Bi₂Hg (space group No. 164) by PBEsol -> bulk modulus 30 GPa
AuGaS₂ (space group No. 122) by HSE06 -> energy of formation -0.44 eV per atom
Co₄LaPb₂Y₂ (space group No. 12) by r²SCAN -> spin polarisation near the Fermi level -55.36 %, largest spin moment on one atom 1.551 μB
Ti3Ru4Sb (space group R-3m) by SevenNet-0 (machine-learned potential) -> shear modulus (Hill average) 46.21 GPa, Young's modulus (Hill average) 129.0 GPa, elastic constant C11 283.3 GPa, elastic constant C12 189.9 GPa, elastic constant C13 164.4 GPa, elastic constant C33 255.0 GPa
RuCo3Ni (space group Imm2) by PBEsol -> density 10.21 g/cm³, mean distance to the nearest neighbour 2.431 Å, lattice constant a 2.514 Å, lattice constant b 3.503 Å, lattice constant c 12.43 Å, mean distance from the Ru site to its 12 nearest neighbours 2.513 Å
Al₄FeMn₄Ni₄Ru₃ (space group No. 215), on the lattice of Mn4FeRu3Ni4Ga4 by r²SCAN -> density of states within about 0.4 eV of the Fermi level 0.526 states/eV per atom, spin polarisation near the Fermi level 69.67 %, largest spin moment on one atom 3.398 μB
NiMgAs (space group F-43m), on the lattice of NiZnAs by PBEsol -> bulk modulus 136 GPa
Se₅Ti₃ (space group No. 15) by r²SCAN -> volume 20.9 Å³ per atom